First-principles data

an isolated neutral C–Tl atom pair (lowest-lying state found, measured from the free-atom dissociation limit) was studied in scalar-relativistic Hartree-Fock (remark: not checked against measurements; lacks spin-orbit coupling, which matters here), where its energy relative to the separated atoms at R = 0.8 Å equals 155.6 eV, its energy relative to the separated atoms at R = 0.9 Å equals 96.47 eV, its energy relative to the separated atoms at R = 1 Å equals 61.40 eV, its energy relative to the separated atoms at R = 1.1 Å equals 39.72 eV, its energy relative to the separated atoms at R = 1.2 Å equals 25.91 eV and its energy relative to the separated atoms at R = 1.3 Å equals 16.96 eV.
Within scalar-relativistic CCSD(T), an isolated neutral Br–Tc atom pair (lowest-lying state found, measured from the free-atom dissociation limit) (remark: not checked against measurements) is found to have an energy relative to the separated atoms at R = 1 Å of 181.7 eV, an energy relative to the separated atoms at R = 1.1 Å of 116.0 eV, an energy relative to the separated atoms at R = 1.2 Å of 73.64 eV, an energy relative to the separated atoms at R = 1.3 Å of 46.76 eV, an energy relative to the separated atoms at R = 1.4 Å of 29.61 eV and an energy relative to the separated atoms at R = 1.5 Å of 18.54 eV.
Within scalar-relativistic Hartree-Fock, an isolated neutral Be–Hg atom pair (lowest-lying state found, measured from the free-atom dissociation limit) (remark: not checked against measurements) is found to have an energy relative to the separated atoms at R = 0.45 Å of 722.9 eV, an energy relative to the separated atoms at R = 0.5 Å of 534.5 eV, an energy relative to the separated atoms at R = 0.6 Å of 311.4 eV, an energy relative to the separated atoms at R = 0.7 Å of 191.7 eV, an energy relative to the separated atoms at R = 0.8 Å of 119.5 eV and an energy relative to the separated atoms at R = 0.9 Å of 75.05 eV.
an isolated neutral Pd–Cs atom pair (lowest-lying state found, measured from the free-atom dissociation limit) was studied in scalar-relativistic MP2 (remark: not checked against measurements; less sure, as one determinant describes the pair poorly), where its energy relative to the separated atoms at R = 0.7 Å equals 1140.6 eV and its energy relative to the separated atoms at R = 0.8 Å equals 705.5 eV.
an isolated pair of neutral Ba and Bi atoms (lowest electronic state found, relative to the separate atoms) was studied in scalar-relativistic LDA (remark: not checked against measurements), where its energy relative to the separated atoms at R = 0.9 Å equals 617.2 eV, its energy relative to the separated atoms at R = 1 Å equals 396.1 eV and its energy relative to the separated atoms at R = 1.1 Å equals 260.3 eV.
Within scalar-relativistic CCSD(T), an isolated neutral Kr–Mo atom pair (lowest-lying state found, measured from the free-atom dissociation limit) (remark: not checked against measurements) is found to have an energy relative to the separated atoms at R = 3 Å of 0.145 eV, an energy relative to the separated atoms at R = 3.25 Å of 0.054 eV and an energy relative to the separated atoms at R = 3.5 Å of 0.011 eV.
an isolated neutral Cu–Zr atom pair (lowest-lying state found, measured from the free-atom dissociation limit) was studied in scalar-relativistic Hartree-Fock (remark: not checked against measurements), where its energy relative to the separated atoms at R = 0.6 Å equals 1023.2 eV, its energy relative to the separated atoms at R = 0.7 Å equals 552.5 eV, its energy relative to the separated atoms at R = 0.8 Å equals 313.4 eV, its energy relative to the separated atoms at R = 0.9 Å equals 187.2 eV, its energy relative to the separated atoms at R = 1 Å equals 116.1 eV and its energy relative to the separated atoms at R = 1.1 Å equals 73.57 eV.
Within scalar-relativistic ωB97M-V, an isolated neutral N–Ba atom pair (lowest-lying state found, measured from the free-atom dissociation limit) (remark: not checked against measurements) is found to have an energy relative to the separated atoms at R = 1.1 Å of 38.56 eV, an energy relative to the separated atoms at R = 1.2 Å of 21.85 eV, an energy relative to the separated atoms at R = 1.3 Å of 11.71 eV, an energy relative to the separated atoms at R = 1.4 Å of 5.638 eV, an energy relative to the separated atoms at R = 1.5 Å of 2.025 eV and an energy relative to the separated atoms at R = 1.6 Å of -0.121 eV.
Within scalar-relativistic CCSD(T), an isolated neutral P–Bi atom pair (lowest-lying state found, measured from the free-atom dissociation limit) (remark: not checked against measurements; lacks spin-orbit coupling, which matters here) is found to have an energy relative to the separated atoms at R = 1 Å of 155.3 eV, an energy relative to the separated atoms at R = 1.1 Å of 102.2 eV, an energy relative to the separated atoms at R = 1.2 Å of 68.16 eV, an energy relative to the separated atoms at R = 1.3 Å of 45.34 eV, an energy relative to the separated atoms at R = 1.4 Å of 29.60 eV and an energy relative to the separated atoms at R = 1.5 Å of 18.58 eV.
an isolated pair of neutral Sc and Sb atoms (lowest electronic state found, relative to the separate atoms) was studied in scalar-relativistic PBE0 (remark: not checked against measurements), where its energy relative to the separated atoms at R = 0.6 Å equals 1037.4 eV, its energy relative to the separated atoms at R = 0.7 Å equals 607.1 eV, its energy relative to the separated atoms at R = 0.8 Å equals 379.3 eV, its energy relative to the separated atoms at R = 0.9 Å equals 249.2 eV, its energy relative to the separated atoms at R = 1 Å equals 168.2 eV and its energy relative to the separated atoms at R = 1.1 Å equals 114.2 eV.
an isolated pair of neutral C and Ir atoms (lowest electronic state found, relative to the separate atoms) was studied in scalar-relativistic PBE0 (remark: not checked against measurements; lacks spin-orbit coupling, which matters here), where its energy relative to the separated atoms at R = 0.8 Å equals 122.6 eV, its energy relative to the separated atoms at R = 0.9 Å equals 66.88 eV, its energy relative to the separated atoms at R = 1 Å equals 34.93 eV, its energy relative to the separated atoms at R = 1.1 Å equals 16.29 eV, its energy relative to the separated atoms at R = 1.2 Å equals 5.324 eV and its energy relative to the separated atoms at R = 1.3 Å equals -1.034 eV.
Within scalar-relativistic MP2, an isolated neutral N–Au atom pair (lowest-lying state found, measured from the free-atom dissociation limit) (remark: not checked against measurements) is found to have an energy relative to the separated atoms at R = 1.8 Å of -1.385 eV.
an isolated neutral Mg–La atom pair (lowest-lying state found, measured from the free-atom dissociation limit) was studied in scalar-relativistic MP2 (remark: not checked against measurements), where its energy relative to the separated atoms at R = 1.2 Å equals 64.70 eV, its energy relative to the separated atoms at R = 1.3 Å equals 46.97 eV, its energy relative to the separated atoms at R = 1.4 Å equals 33.71 eV, its energy relative to the separated atoms at R = 1.5 Å equals 24.16 eV, its energy relative to the separated atoms at R = 1.6 Å equals 17.19 eV and its energy relative to the separated atoms at R = 1.8 Å equals 8.986 eV.
Within scalar-relativistic PBE0, an isolated neutral He–Cs atom pair (lowest-lying state found, measured from the free-atom dissociation limit) (remark: not checked against measurements) is found to have an energy relative to the separated atoms at R = 1.4 Å of 9.390 eV, an energy relative to the separated atoms at R = 1.5 Å of 6.884 eV, an energy relative to the separated atoms at R = 1.6 Å of 5.021 eV, an energy relative to the separated atoms at R = 1.8 Å of 2.631 eV, an energy relative to the separated atoms at R = 2 Å of 1.365 eV and an energy relative to the separated atoms at R = 2.2 Å of 0.715 eV.
Within scalar-relativistic LDA, an isolated neutral Rh–Hf atom pair (lowest-lying state found, measured from the free-atom dissociation limit) (remark: not checked against measurements) is found to have an energy relative to the separated atoms at R = 0.8 Å of 615.1 eV, an energy relative to the separated atoms at R = 0.9 Å of 357.6 eV and an energy relative to the separated atoms at R = 1 Å of 210.1 eV.
Within scalar-relativistic CCSD(T), an isolated neutral Fe–Y atom pair (lowest-lying state found, measured from the free-atom dissociation limit) (remark: not checked against measurements) is found to have an energy relative to the separated atoms at R = 0.25 Å of 10364.1 eV, an energy relative to the separated atoms at R = 0.3 Å of 6849.8 eV, an energy relative to the separated atoms at R = 0.7 Å of 530.9 eV, an energy relative to the separated atoms at R = 0.8 Å of 295.2 eV, an energy relative to the separated atoms at R = 0.9 Å of 168.7 eV and an energy relative to the separated atoms at R = 1 Å of 98.94 eV.
an isolated neutral Kr–Ba atom pair (lowest-lying state found, measured from the free-atom dissociation limit) was studied in scalar-relativistic LDA (remark: not checked against measurements), where its energy relative to the separated atoms at R = 3.75 Å equals -0.027 eV and its energy relative to the separated atoms at R = 4 Å equals -0.042 eV.
Within scalar-relativistic LDA, an isolated pair of neutral Kr and Lu atoms (lowest electronic state found, relative to the separate atoms) (remark: not checked against measurements) is found to have an energy relative to the separated atoms at R = 1.4 Å of 41.88 eV, an energy relative to the separated atoms at R = 1.5 Å of 28.66 eV, an energy relative to the separated atoms at R = 1.6 Å of 19.68 eV, an energy relative to the separated atoms at R = 1.8 Å of 9.279 eV, an energy relative to the separated atoms at R = 2 Å of 4.359 eV and an energy relative to the separated atoms at R = 2.2 Å of 2.012 eV.
Within scalar-relativistic ωB97M-V, an isolated neutral K–Bi atom pair (lowest-lying state found, measured from the free-atom dissociation limit) (remark: not checked against measurements; lacks spin-orbit coupling, which matters here) is found to have an energy relative to the separated atoms at R = 3 Å of -1.065 eV.
an isolated neutral F–Cu atom pair (lowest-lying state found, measured from the free-atom dissociation limit) was studied in scalar-relativistic Hartree-Fock (remark: not checked against measurements), where its energy relative to the separated atoms at R = 0.45 Å equals 688.3 eV, its energy relative to the separated atoms at R = 0.5 Å equals 491.0 eV, its energy relative to the separated atoms at R = 0.6 Å equals 267.3 eV, its energy relative to the separated atoms at R = 0.7 Å equals 155.5 eV, its energy relative to the separated atoms at R = 0.8 Å equals 93.53 eV and its energy relative to the separated atoms at R = 0.9 Å equals 56.15 eV.
an isolated neutral Ca–Os atom pair (lowest-lying state found, measured from the free-atom dissociation limit) was studied in scalar-relativistic Hartree-Fock (remark: not checked against measurements), where its energy relative to the separated atoms at R = 0.7 Å equals 652.2 eV, its energy relative to the separated atoms at R = 0.8 Å equals 385.1 eV and its energy relative to the separated atoms at R = 0.9 Å equals 232.0 eV.
Within scalar-relativistic r2SCAN, an isolated pair of neutral H and Ba atoms (lowest electronic state found, relative to the separate atoms) (remark: not checked against measurements) is found to have an energy relative to the separated atoms at R = 0.25 Å of 744.6 eV, an energy relative to the separated atoms at R = 0.3 Å of 501.5 eV, an energy relative to the separated atoms at R = 0.35 Å of 351.7 eV, an energy relative to the separated atoms at R = 0.4 Å of 256.5 eV, an energy relative to the separated atoms at R = 0.45 Å of 193.2 eV and an energy relative to the separated atoms at R = 0.5 Å of 149.2 eV.
an isolated neutral Ne–Pd atom pair (lowest-lying state found, measured from the free-atom dissociation limit) was studied in scalar-relativistic ωB97M-V (remark: not checked against measurements), where its energy relative to the separated atoms at R = 0.5 Å equals 909.3 eV, its energy relative to the separated atoms at R = 0.6 Å equals 502.3 eV, its energy relative to the separated atoms at R = 0.7 Å equals 294.6 eV, its energy relative to the separated atoms at R = 0.8 Å equals 181.3 eV, its energy relative to the separated atoms at R = 0.9 Å equals 114.7 eV and its energy relative to the separated atoms at R = 1 Å equals 73.02 eV.
Within scalar-relativistic r2SCAN, an isolated neutral Ni–Ta atom pair (lowest-lying state found, measured from the free-atom dissociation limit) (remark: not checked against measurements; lacks spin-orbit coupling, which matters here) is found to have an energy relative to the separated atoms at R = 1 Å of 131.4 eV, an energy relative to the separated atoms at R = 1.1 Å of 77.40 eV, an energy relative to the separated atoms at R = 1.2 Å of 45.09 eV, an energy relative to the separated atoms at R = 1.3 Å of 25.67 eV, an energy relative to the separated atoms at R = 1.4 Å of 13.88 eV and an energy relative to the separated atoms at R = 1.5 Å of 6.836 eV.
an isolated neutral As–Ta atom pair (lowest-lying state found, measured from the free-atom dissociation limit) was studied in scalar-relativistic ωB97M-V (remark: not checked against measurements), where its energy relative to the separated atoms at R = 0.35 Å equals 8312.8 eV, its energy relative to the separated atoms at R = 0.4 Å equals 5634.5 eV, its energy relative to the separated atoms at R = 0.45 Å equals 3957.4 eV, its energy relative to the separated atoms at R = 0.5 Å equals 2847.1 eV, its energy relative to the separated atoms at R = 0.6 Å equals 1504.0 eV and its energy relative to the separated atoms at R = 0.7 Å equals 825.6 eV.
Within scalar-relativistic PBE0, an isolated neutral Co–Os atom pair (lowest-lying state found, measured from the free-atom dissociation limit) (remark: not checked against measurements; lacks spin-orbit coupling, which matters here) is found to have an energy relative to the separated atoms at R = 1 Å of 135.5 eV, an energy relative to the separated atoms at R = 1.1 Å of 79.54 eV, an energy relative to the separated atoms at R = 1.2 Å of 46.23 eV, an energy relative to the separated atoms at R = 1.3 Å of 26.58 eV, an energy relative to the separated atoms at R = 1.4 Å of 15.13 eV and an energy relative to the separated atoms at R = 1.5 Å of 8.548 eV.
a system of two uncharged Sr atoms in free space (lowest-lying state found, measured from the free-atom dissociation limit) was studied in scalar-relativistic Hartree-Fock (remark: not checked against measurements), where its energy relative to the separated atoms at R = 1.3 Å equals 75.76 eV, its energy relative to the separated atoms at R = 1.4 Å equals 54.96 eV, its energy relative to the separated atoms at R = 1.5 Å equals 40.40 eV, its energy relative to the separated atoms at R = 1.6 Å equals 30.21 eV, its energy relative to the separated atoms at R = 1.8 Å equals 17.49 eV and its energy relative to the separated atoms at R = 2 Å equals 10.55 eV.
Within scalar-relativistic ωB97M-V, an isolated neutral O–Rb atom pair (lowest-lying state found, measured from the free-atom dissociation limit) (remark: not checked against measurements) is found to have an energy relative to the separated atoms at R = 1.6 Å of 0.563 eV, an energy relative to the separated atoms at R = 1.8 Å of -1.643 eV and an energy relative to the separated atoms at R = 2 Å of -2.678 eV.
an isolated neutral Ba–Re atom pair (lowest-lying state found, measured from the free-atom dissociation limit) was studied in scalar-relativistic Hartree-Fock (remark: not checked against measurements; lacks spin-orbit coupling, which matters here), where its energy relative to the separated atoms at R = 2 Å equals 6.298 eV, its energy relative to the separated atoms at R = 2.2 Å equals 3.712 eV and its energy relative to the separated atoms at R = 2.4 Å equals 2.497 eV.
an isolated pair of neutral B and Rh atoms (lowest electronic state found, relative to the separate atoms) was studied in scalar-relativistic PBE0 (remark: not checked against measurements), where its energy relative to the separated atoms at R = 0.125 Å equals 10302.5 eV, its energy relative to the separated atoms at R = 0.15 Å equals 7459.8 eV, its energy relative to the separated atoms at R = 0.2 Å equals 4398.8 eV, its energy relative to the separated atoms at R = 0.25 Å equals 2820.3 eV, its energy relative to the separated atoms at R = 0.3 Å equals 1860.6 eV and its energy relative to the separated atoms at R = 0.35 Å equals 1263.5 eV.
Within scalar-relativistic MP2, an isolated neutral Si–S atom pair (lowest-lying state found, measured from the free-atom dissociation limit) (remark: not checked against measurements) is found to have an energy relative to the separated atoms at R = 1 Å of 60.37 eV, an energy relative to the separated atoms at R = 1.1 Å of 38.79 eV, an energy relative to the separated atoms at R = 1.2 Å of 22.92 eV, an energy relative to the separated atoms at R = 1.3 Å of 11.76 eV, an energy relative to the separated atoms at R = 1.4 Å of 4.267 eV and an energy relative to the separated atoms at R = 1.5 Å of -0.557 eV.
Within scalar-relativistic LDA, an isolated pair of neutral Zn and Tl atoms (lowest electronic state found, relative to the separate atoms) (remark: not checked against measurements) is found to have an energy relative to the separated atoms at R = 0.35 Å of 8445.6 eV, an energy relative to the separated atoms at R = 0.4 Å of 5791.4 eV, an energy relative to the separated atoms at R = 0.45 Å of 4095.7 eV, an energy relative to the separated atoms at R = 0.5 Å of 2939.5 eV, an energy relative to the separated atoms at R = 0.6 Å of 1546.9 eV and an energy relative to the separated atoms at R = 0.7 Å of 865.0 eV.